Computed values

Y2Ni2Pd (Immm) was studied in r²SCAN, where its cell volume per atom equals 18.4 Å^3/atom. S6Tl2UY2 (C2/m) was studied in r²SCAN+rVV10, where its absolute local spin moment on U including SOC equals 1.76 Bohr magnetons.